DFT results

Q: What does r2SCAN give for CoBe<sub>3</sub> (I4/mmm, tetragonal)?
A: The mean Bader basin volume V<sub>Bader</sub> of Co is 26.0 Å³ and the mean Bader basin volume V<sub>Bader</sub> of Be is 2.4 Å³.

Task: estimate the r²SCAN+rVV10 shifted to the HSE06 gap result for CsAg<sub>3</sub>Cl<sub>4</sub> (Cmmm, orthorhombic).
Answer: RI at 589 nm (along a) 2.00, b-axis refractive index at 589 nm 1.97 and refractive index for 589 nm light polarised parallel to the c-axis 1.75

Task: estimate the r2SCAN result for Ca<sub>3</sub>Ag<sub>4</sub> (R-3, rhombohedral).
Answer: DOS at the Fermi level 0.41 per eV per atom

Q: What does HSE06 give for Y2Ti2SiO9 (C2/m)?
A: The calculated lowest direct bandgap is 4.30 eV and the calculated energy gap including spin-orbit interaction is 4.27 eV.

Task: estimate the r2SCAN result for La<sub>2</sub>Rh<sub>5</sub>Zn<sub>2</sub>In (P4/mbm, tetragonal).
Answer: bare Drude plasma energy 3.75 eV, lowest bare plasma energy over all polarisations 2.56 eV, position of the lowest plasmon resonance 11.41 eV, plasmonic FOM (−Re ε/Im ε) at 633 nm 0.07, solar energy absorption of an opaque layer 44 % and visible light transmittance of a 10 nm film 29 %

Task: estimate the r2SCAN result for FeNi6Zn5 (Cmmm).
Answer: largest sphere-integrated spin magnetisation 3.15 μ_B

Q: What does r2SCAN give for MgNbRh<sub>2</sub> (Fm-3m, cubic)?
A: The d<sub>NN</sub>(Mg–Rh) is 2.71 Å and the d<sub>NN</sub>(Nb–Rh) is 2.71 Å.

Q: What does r2SCAN give for V<sub>7</sub>P<sub>4</sub> (C2/m, monoclinic)?
A: The d<sub>NN</sub>(V–P) is 2.29 Å.

Q: What does r2SCAN give for Y<sub>4</sub>Rh<sub>7</sub>Sn<sub>6</sub> (Im-3m, cubic)?
A: The main component V<sub>zz</sub> of the EFG tensor at Y is 12.1 ×10²¹ V/m², the asymmetry parameter of the electric field gradient at Y is 0.00, the main component V<sub>zz</sub> of the EFG tensor at Sn is 4.73 ×10²¹ V/m² and the asymmetry parameter of the electric field gradient at Sn is 0.00.

Q: What does r²SCAN+rVV10 give for Cd<sub>3</sub>PCl<sub>3</sub> (Pnma, orthorhombic)?
A: The density-of-states mass of conduction electrons is 0.26 m_e, the conduction band effective density of states N<sub>c</sub> at room temperature is 3.3e+18 cm^-3, the ΔE to next CB is 1.31 eV, the m<sub>h</sub>* is 2.8 m_e, the hole density-of-states effective mass is 3.6 m_e and the valence-band effective DOS at room temperature is 1.7e+20 cm^-3.

Q: What does r2SCAN give for Zr<sub>2</sub>CoH<sub>5</sub> (P4/ncc, tetragonal)?
A: The resistivity–mean free path product along the worst axis is 25.6 ×10⁻¹⁶ Ω m² and the transport spin polarization P<sub>t</sub> is 2 %.

Task: estimate the r²SCAN+rVV10 result for Rb3OF (C2/c).
Answer: hole effective mass at 2° from the c axis 16 m_e and m<sub>h</sub>* along b 18 m_e